Computed values

Crystal	System	Theory	Remark	Result
a-InGaZnO4 (cooling rate 270 K/ps)	O atom (bonded to 2 In and 1 Ga at 1.85 to 2.14 Å) (the lower in coupling of 2 such), defect-free, quenched sample 5	LAK on r²SCAN geometries	such values missed their lab check; a learned potential made the glass	oxygen-17 quadrupolar coupling C_Q 4.00 MHz
amorphous In-Ga oxide (In:Ga = 3:1)	O atom (bonded to 2 In and 1 Ga; to 3 In and 1 Ga without the defect; 3.71 Å from the defect) at interstitial H (charge -1; as a hydroxyl; nearest metals In at 2.5 Å, In at 2.7 Å, In at 2.7 Å, In at 2.7 Å and In at 2.8 Å)	LAK on r²SCAN geometries	such values missed their lab check; a learned potential made the glass; it may ionize in a larger cell; metals trap two of the electrons, and in HSE06 such forms are almost never as stable as charge +1	oxygen-17 quadrupolar coupling C_Q 2.90 MHz
amorphous Ga-Zn mixed oxide with a molar Ga-to-Zn ratio of 1:1	O atom (bonded to 2 Ga; to 2 Ga and 1 Zn without the defect; 3.57 Å from the defect) at interstitial H (charge -1; as a hydroxyl; nearest metals Ga at 2.3 Å, Zn at 2.5 Å, Zn at 2.8 Å, Zn at 2.9 Å and Zn at 3.0 Å)	LAK on r²SCAN geometries	such values missed their lab check; a learned potential made the glass; metals trap two of the electrons, and in HSE06 such forms are almost never as stable as charge +1; includes a lasting rearrangement of the glass	oxygen-17 quadrupolar coupling C_Q 4.11 MHz
amorphous In-Ga oxide (In:Ga = 1:5)	O atom (bonded to 4 Ga; 3.88 Å from the defect) at an O vacancy holding one H (charge +1; as H on metal; the missing O was bonded to 3 Ga; nearest metals Ga at 1.9 Å, Ga at 2.1 Å, Ga at 2.3 Å, In at 3.0 Å and Ga at 3.4 Å)	HSE06 on r²SCAN geometries	such values missed their lab check; a learned potential made the glass; the sign means little, as η is near 1	oxygen-17 quadrupolar coupling C_Q 2.33 MHz
amorphous InGaZnO_x (In/Ga/Zn molar ratio 4/1/1)	O atom (bonded to 3 In and 1 Zn; 3.17 Å from the defect) at an O vacancy holding two H (charge +2; as one H on metal and a hydroxyl; the missing O was bonded to 4 In; nearest metals In at 2.1 Å, In at 2.2 Å, In at 2.3 Å, In at 2.7 Å and In at 3.6 Å)	r²SCAN	such values missed their lab check; a learned potential made the glass; includes a lasting rearrangement of the glass	oxygen-17 quadrupolar coupling C_Q 2.71 MHz; quadrupolar asymmetry 0.56
amorphous In-Ga mixed oxide with a molar In-to-Ga ratio of 1:1	O atom (bonded to 1 In and 2 Ga at 1.81 to 2.23 Å), defect-free, quenched sample 2	LAK on r²SCAN geometries	such values missed their lab check; a learned potential made the glass	oxygen-17 quadrupolar coupling C_Q 4.48 MHz
amorphous InGaZnO_x (In/Ga/Zn molar ratio 1/3/2)	O atom (bonded to 2 Ga and 1 Zn; 2.91 Å from the defect) at an O vacancy holding two H (charge 0; as two H on metals; the missing O was bonded to 2 In and 1 Ga; nearest metals In at 1.8 Å, Ga at 1.8 Å, In at 2.3 Å, Ga at 3.1 Å and Ga at 3.2 Å)	LAK on r²SCAN geometries	such values missed their lab check; a learned potential made the glass	oxygen-17 quadrupolar coupling C_Q -3.92 MHz
amorphous Ga2O3	O atom (bonded to 3 Ga; 4.00 Å from the defect) at an O vacancy holding one H (charge -1; as H on metal; the missing O was bonded to 3 Ga; nearest metals Ga at 1.6 Å, Ga at 1.9 Å, Ga at 2.4 Å, Ga at 3.2 Å and Ga at 3.5 Å)	LAK on r²SCAN geometries	such values missed their lab check; a learned potential made the glass; metals trap two of the electrons, and in HSE06 such forms are almost never as stable as charge +1	oxygen-17 quadrupolar coupling C_Q 4.59 MHz
amorphous In2O3	O atom (bonded to 4 In; 3.74 Å from the defect) at interstitial H (charge +1; as a hydroxyl; nearest metals In at 2.6 Å, In at 2.6 Å, In at 2.8 Å, In at 2.8 Å and In at 3.5 Å)	LAK on r²SCAN geometries	such values missed their lab check; a learned potential made the glass	oxygen-17 quadrupolar coupling C_Q -2.75 MHz
amorphous In-Zn oxide (In:Zn = 2:1)	O atom (neighbours Zn at 1.97 Å (which has 4 O), In at 2.16 Å (7 O), In at 2.18 Å (5 O), In at 2.21 Å (5 O); 2.51 Å from the defect) at interstitial H (charge -1; as H on metal; nearest metals In at 1.9 Å, In at 1.9 Å, In at 3.0 Å, In at 3.1 Å and In at 3.4 Å)	LAK on r²SCAN geometries	such values missed their lab check; a learned potential made the glass; the structure isn't a minimum in HSE06; usually not the lowest form at this charge	oxygen-17 quadrupolar coupling C_Q 1.36 MHz; quadrupolar asymmetry 0.44
amorphous Ga-Zn mixed oxide with a molar Ga-to-Zn ratio of 5:1	O atom (bonded to 3 Ga; 3.60 Å from the defect) at interstitial H (charge +1; as a hydroxyl; nearest metals Ga at 2.5 Å, Ga at 2.5 Å, Zn at 2.6 Å, Zn at 2.9 Å and Ga at 3.1 Å)	LAK on r²SCAN geometries	such values missed their lab check; a learned potential made the glass	oxygen-17 quadrupolar coupling C_Q 4.77 MHz
amorphous InGaZnO_x (In/Ga/Zn molar ratio 1/1/2)	O atom (bonded to 1 In and 3 Zn at 1.97 to 2.14 Å), defect-free, quenched sample 6	r²SCAN	such values missed their lab check; a learned potential made the glass; the sign means little, as η is near 1	oxygen-17 quadrupolar coupling C_Q 1.46 MHz; quadrupolar asymmetry 0.94
amorphous In-Ga-Zn oxide (In:Ga:Zn = 2:2:1)	O atom (bonded to 2 Ga and 1 Zn; 2.71 Å from the defect) at interstitial H (charge -1; as H on metal; nearest metals In at 1.7 Å, Ga at 2.5 Å, Ga at 2.6 Å, Ga at 3.3 Å and Ga at 3.3 Å)	r²SCAN	such values missed their lab check; a learned potential made the glass; the structure isn't a minimum in HSE06; usually not the lowest form at this charge	oxygen-17 quadrupolar coupling C_Q 5.05 MHz; quadrupolar asymmetry 0.29
amorphous In-Ga mixed oxide with a molar In-to-Ga ratio of 1:2	O atom (bonded to 2 In and 2 Ga at 2.02 to 2.33 Å), defect-free, quenched sample 1	HSE06 on r²SCAN geometries	such values missed their lab check; a learned potential made the glass; the sign means little, as η is near 1	oxygen-17 quadrupolar coupling C_Q -2.59 MHz
amorphous In-Zn mixed oxide with a molar In-to-Zn ratio of 1:3	O atom (bonded to 1 In and 3 Zn at 1.96 to 2.23 Å), defect-free, quenched sample 4	HSE06 on r²SCAN geometries	such values missed their lab check; a learned potential made the glass	oxygen-17 quadrupolar coupling C_Q -1.67 MHz
amorphous InGaZnO_x (In/Ga/Zn molar ratio 5/1/6)	O atom (bonded to 2 In, 1 Ga and 1 Zn; 2.64 Å from the defect) at an O vacancy holding one H (charge -1; as H on metal; the missing O was bonded to 1 In, 1 Ga and 2 Zn; nearest metals Zn at 2.0 Å, In at 2.1 Å, Zn at 2.3 Å, Ga at 2.4 Å and Zn at 2.9 Å)	HSE06 on r²SCAN geometries	such values missed their lab check; a learned potential made the glass; it may ionize in a larger cell; metals trap two of the electrons, and in HSE06 such forms are almost never as stable as charge +1	oxygen-17 quadrupolar coupling C_Q 3.24 MHz
amorphous InGaZnO_x (In/Ga/Zn molar ratio 3/1/1)	O atom (neighbours Ga at 1.83 Å (which has 4 O), Zn at 1.86 Å (4 O), In at 2.04 Å (5 O); 3.11 Å from the defect) at an O vacancy (charge 0; the missing O was bonded to 1 In and 3 Zn; nearest metals In at 1.2 Å, Zn at 2.0 Å, Zn at 2.4 Å, Zn at 2.8 Å and Zn at 3.3 Å)	LAK on r²SCAN geometries	such values missed their lab check; a learned potential made the glass	oxygen-17 quadrupolar coupling C_Q 4.69 MHz; quadrupolar asymmetry 0.28
amorphous InGaZnO_x (In/Ga/Zn molar ratio 2/1/2)	O atom (bonded to 2 In and 2 Ga at 1.88 to 2.56 Å), defect-free, quenched sample 1	r²SCAN with semicore states	such values missed their lab check; a learned potential made the glass	oxygen-17 quadrupolar coupling C_Q 4.17 MHz
amorphous InGaZnO_x (In/Ga/Zn molar ratio 2/1/1)	O atom (bonded to 4 In; 3.02 Å from the defect) at interstitial H (charge +1; as a hydroxyl; nearest metals In at 2.6 Å, Ga at 2.6 Å, In at 2.6 Å, Ga at 2.6 Å and In at 2.9 Å)	HSE06 on r²SCAN geometries	such values missed their lab check; a learned potential made the glass; includes a lasting rearrangement of the glass	oxygen-17 quadrupolar coupling C_Q -2.80 MHz
amorphous InGaZnO_x (In/Ga/Zn molar ratio 3/1/2)	O atom (bonded to 4 In at 2.11 to 2.30 Å), defect-free, quenched sample 5	r²SCAN	such values missed their lab check; a learned potential made the glass	oxygen-17 quadrupolar coupling C_Q -2.99 MHz; quadrupolar asymmetry 0.23